DFT results

With HSE06@PBE, we obtain for HfSn3O8 in P2 (at 3 GPa) a theoretical band gap of 4.23 eV. With r2SCAN+D3(BJ), we obtain for C₅H₈NO₃PS in P2₁/c (at 4.5 GPa) (remark: without LO-TO splitting) a highest optical phonon frequency at Γ of 3250 cm^-1. Calculations on YTiPt₂ in P4/mmm (on the lattice of YHfPt2) with LDA (VWN) yield a theoretical band gap of 0.00 eV. With PBEsol, we obtain for zinc blende MgSe in F4̄3m (-3% biaxial strain in the (001) plane) a median energy of optical excitations of 5.965 eV, a total energy per atom referenced to zero strain of 6.875 meV per atom and a half-trace of the in-plane stress tensor (compression negative) of -1.404 GPa. With MACE-MPA-0 (machine-learned potential), we obtain for Pd2AuCuSn4 in P-31m a transverse acoustic velocity vT in polycrystalline form of 1.506 km/s and a θD from elastic constants of 182.9 K. Calculations on AgCu₂PS₄ in I4̄2m with SCAN yield a theoretical band gap of 1.63 eV. Calculations on corundum-type V2O3 in R-3c with TM yield an average DOS within approximately ±0.2 eV of the Fermi level of 0.587 states/eV per atom, a spin polarisation of the electronic states near the Fermi level of 94.02 % and a maximum spin magnetic moment on a single atom of 1.859 Bohr magnetons. In experiments on it, the ordered moment is 1.2 μB (for V). Calculations on SnPb₂STe₂ in C2/m (C2/m order) with HSE12 yield a theoretical band gap of 0.53 eV. With PET-MAD-S 1.6+D3(BJ) (machine-learned potential), we obtain for C₃H₅Br₅NNb in Pna2₁ (on the lattice of C3H5Cl5NNb) (remark: without LO-TO splitting) a highest optical phonon frequency at Γ of 3153 cm^-1. With mBEEF, we obtain for SiBr4 in C2/c an effective mass of electrons of 0.85 mₑ. Calculations on Cu₃AuAg₂Zn₈ in Pm (at 5 GPa) with PBEsol (remark: doubtful: the cells may differ in a second way, such as a distortion that only some of them made, so their differences needn't come from the stated change) yield an average DOS within approximately ±0.4 eV of the Fermi level of 0.269 states/eV per atom. With EAM (force field), we obtain for MoAg in Pmma a volume per atom of 17.4 Å³ per atom.